{"compound": "HfSiC2", "space_group": "P3m1", "method": "PET-OMat-S (machine-learned potential)", "lowest zone-center optical phonon frequency (negative if imaginary) [cm^-1]": 22.26}
{"compound": "MgZnO2", "space_group": "P-4m2", "system": "-0.5% biaxial strain in the (001) plane", "method": "DFT (PBE)", "lowest zone-center optical phonon frequency (negative if imaginary) [cm^-1]": 178.4}
{"compound": "ordered Cd0.5Zn0.5Te", "space_group": "R3m", "system": "biaxially strained by -1.5% in the (0001) plane", "method": "DFT-LDA", "lowest zone-center optical phonon frequency (negative if imaginary) [cm^-1]": 33.43}
{"compound": "Mg2CdZnO4", "space_group": "Pm", "system": "+1.6% biaxial strain in the (001) plane", "method": "DFT (PBEsol)", "lowest zone-center optical phonon frequency (negative if imaginary) [cm^-1]": 80.97}
{"compound": "Sc3Ga2AlN6", "space_group": "Cm", "method": "SevenNet-l3i5+D3(BJ) (machine-learned potential)", "lowest zone-center optical phonon frequency (negative if imaginary) [cm^-1]": 113.4}
{"compound": "Nb2PbSrO6", "space_group": "P4/mmm", "method": "DFT (r2SCAN)", "lowest zone-center optical phonon frequency (negative if imaginary) [cm^-1]": -44.77}
{"compound": "Li7AgO4", "space_group": "Cm", "method": "SevenNet-0 (machine-learned potential)", "lowest zone-center optical phonon frequency (negative if imaginary) [cm^-1]": 67.26}
{"compound": "TlCr3Te3", "space_group": "P63/m", "method": "SevenNet-l3i5 (machine-learned potential)", "lowest zone-center optical phonon frequency (negative if imaginary) [cm^-1]": 15.17}
{"compound": "half-Heusler PtLuSb", "method": "CHGNet 0.3.0 (machine-learned potential)", "lowest zone-center optical phonon frequency (negative if imaginary) [cm^-1]": 86.05}
{"compound": "Cs4PCl", "space_group": "P-6m2", "method": "PET-MAD-S 1.6 (machine-learned potential)", "lowest zone-center optical phonon frequency (negative if imaginary) [cm^-1]": 30.18}
{"compound": "Ti4PtPd3Si8", "space_group": "Pm", "method": "PET-MAD-S 1.6 (machine-learned potential)", "lowest zone-center optical phonon frequency (negative if imaginary) [cm^-1]": 56.29}
{"compound": "CsCl-type RuSi", "space_group": "Pm-3m", "system": "-1% uniaxial strain along [110]", "method": "PET-MAD-S 1.6 (machine-learned potential)", "lowest zone-center optical phonon frequency (negative if imaginary) [cm^-1]": 234.5}
{"compound": "BiCuK2Br6", "space_group": "Fm-3m", "system": "under 1 GPa", "method": "PET-MAD-S 1.6 (machine-learned potential)", "lowest zone-center optical phonon frequency (negative if imaginary) [cm^-1]": -43.76}
{"compound": "In2CTe", "space_group": "R3m", "system": "biaxially strained by +2% in the (0001) plane", "method": "MACE-MPA-0 (machine-learned potential)", "lowest zone-center optical phonon frequency (negative if imaginary) [cm^-1]": 45.95}
{"compound": "NiPd", "space_group": "P-3m1", "method": "PET-OMat-S (machine-learned potential)", "lowest zone-center optical phonon frequency (negative if imaginary) [cm^-1]": 63.90}
{"compound": "ZnCu2SiO4", "space_group": "P-3m1", "method": "MACE-MPA-0 (machine-learned potential)", "lowest zone-center optical phonon frequency (negative if imaginary) [cm^-1]": 61.11}
{"compound": "Ga2AsBr", "space_group": "R3m", "system": "biaxially strained by -0.5% in the (0001) plane", "method": "rev-vdW-DF2", "lowest zone-center optical phonon frequency (negative if imaginary) [cm^-1]": 35.87}
{"compound": "ordered AlAs0.5Sb0.5", "space_group": "R3m", "system": "sheared by +1.2% between the [0001] and [1-100] axes", "method": "PBEsol+D3(BJ)", "lowest zone-center optical phonon frequency (negative if imaginary) [cm^-1]": 54.05}
{"compound": "WTi", "space_group": "Pm-3m", "system": "under uniaxial strain of +2.4% in the [111] direction", "method": "DFT (PBEsol)", "lowest zone-center optical phonon frequency (negative if imaginary) [cm^-1]": 240.5}
{"compound": "hexagonal GaN", "system": "biaxially strained by +0.75% in the (0001) plane", "method": "DFT (PBEsol)", "lowest zone-center optical phonon frequency (negative if imaginary) [cm^-1]": 139.3, "mean high-frequency relative permittivity": 5.894, "mean long-wavelength refractive index": 2.428, "experimental value": "unstrained GaN (hexagonal, P63mc): refractive index = 2.4; unstrained GaN (wurtzite, P63mc): electronic permittivity = 5.35 (high-frequency)"}
{"compound": "SrTiO3", "space_group": "P4mm", "system": "-0.8% biaxial strain in the (001) plane", "method": "DFT (r2SCAN)", "lowest zone-center optical phonon frequency (negative if imaginary) [cm^-1]": 102.6}
{"compound": "ZrSnPb2S2O4", "space_group": "I4/m", "method": "MACE-MPA-0 (machine-learned potential)", "lowest zone-center optical phonon frequency (negative if imaginary) [cm^-1]": -126.3}
{"compound": "Ga2BiLaO6", "space_group": "P-3m1", "method": "MACE-MPA-0 (machine-learned potential)", "lowest zone-center optical phonon frequency (negative if imaginary) [cm^-1]": 61.73}
{"compound": "Zn2InAlO5", "space_group": "P63/mmc", "system": "+2% biaxial strain in the (0001) plane", "method": "DFT (r2SCAN)", "lowest zone-center optical phonon frequency (negative if imaginary) [cm^-1]": 42.50, "mean high-frequency relative permittivity": 3.833, "mean long-wavelength refractive index": 1.958, "Δn (n_e − n_o)": -0.046}